Calculated properties

Q: What does DFT (LDA) give for Au2PdTi in Pmmn (remark: doubtful: it includes the strain energy of another functional's geometry)?
A: The ΔHf is -0.48 eV per atom.

Q: What does r2SCAN+SOC give for a neutral C interstitial in La2ScPt4Ga3 in P-4m2 (30-atom cell, from the pure elements) (remark: doubtful: it includes the strain energy of another functional's geometry)?
A: The ΔEf is 1.19 eV.

Task: estimate the GW (G0W0 from r2SCAN) result for CsTlBr2 in R-3m.
Answer: calculated largest spacing between adjacent energy levels near the Fermi level 5.037 eV and calculated energy of the lowest unoccupied state relative to the highest occupied state 5.037 eV

Q: What does DFT-r2SCAN give for the point defect Fe_{Ti} in L12 Pd3Ti (1 of 8 replaced)?
A: The a is 3.889 Å, the average distance from the impurity site to the 12 nearest atoms is 2.755 Å and the ΔV/V (per-atom volumes) is -0.307 %.

Q: What does DFT-PBEsol give for MnSe4Ta2 in P-1?
A: The a is 3.421 Å, the lattice parameter b is 6.269 Å and the lattice parameter c is 7.107 Å.

Q: What does HISS give for the point defect Vac_{N}^{0} (next to 5 Ti and 1 V) in C2N2Ti3V in Cm (supercell of 32 atoms)?
A: The average DOS within approximately ±0.4 eV of the Fermi level is 0.275 states/eV per atom.

Q: What does DFT-r2SCAN give for S2Sc3Se in C2/m?
A: The a is 6.490 Å, the lattice parameter b is 11.27 Å, the lattice parameter c is 3.747 Å, the calculated density is 4.125 g cm⁻³, the average distance from each atom to its closest neighbor is 2.594 Å and the average distance between S and its 6 nearest neighbours is 2.618 Å.

Task: estimate the r2SCAN+rVV10 result for the (0 0 1) facet of ferropseudobrookite (FeO5Ti2) (15.0 Å thick film).
Answer: IP 4.03 eV

Task: estimate the r2SCAN-L result for C5Ta2W3 in P-6m2.
Answer: average DOS within approximately ±0.4 eV of the Fermi level 0.434 states/eV per atom

Q: What does DFT-HSE06 give for BaSr3O4 in Amm2 (remark: doubtful: the cell and its end members may not have kept one structure)?
A: The ΔH_mix relative to BaO (P42/mnm) and SrO (P42/mnm) is 7.830 meV atom⁻¹.

Task: estimate the optB88-vdW result for the (1 1 0) facet of chalcopyrite Sb2SiZn (12.8 Å thick film).
Answer: conduction band minimum below the vacuum level 4.50 eV

Task: estimate the DFT (LDA) result for SrTeH6 in C2/m (remark: doubtful).
Answer: directional harmonic mean hole mass ⟨1/mh*⟩⁻¹ 0.375 m₀

Task: estimate the r2SCAN+SOC result for the (0 1 0) facet of Rh2Y2Zn in C2/c (5.3 Å thick film).
Answer: calculated bandgap energy 0.00 eV

Q: What does DFT-HSE06 give for the point defect Na_{Zr} in B2Zr in P-3m1 (1 of 18 replaced) (remark: doubtful: it includes the strain energy of another functional's geometry)?
A: The ΔE_sub is 5.14 eV.

Task: estimate the PET-OMat-S (machine-learned potential) result for the point defect V_{Sb}^{0} in AuPd6Sb2 in C2/m (36-atom simulation cell, with respect to the elemental phases).
Answer: ΔEf 2.19 eV

Task: estimate the PET-OMAD-S (machine-learned potential) result for the point defect Zn_{Ga} (13-fold site) in Co2Ga4RuY in R-3m (1 of 16 replaced).
Answer: ΔE_sub 0.58 eV